DFT results

| Crystal | Space group | Functional | Pt 5d PDOS per atom integrated over occupied states | Pt 5d-band center vs. EF (occupied states) [eV] | Rh 4d PDOS per atom integrated over occupied states | Rh 4d-band center vs. EF (occupied states) [eV] | O 2p PDOS per atom integrated over occupied states | O 2p-band center vs. EF (occupied states) [eV] |
|---|---|---|---|---|---|---|---|---|
| SrPt3Rh4O12 | Im-3 | r2SCAN meta-GGA | 8.0 | -2.76 | 7.2 | -2.80 | 4.9 | -4.66 |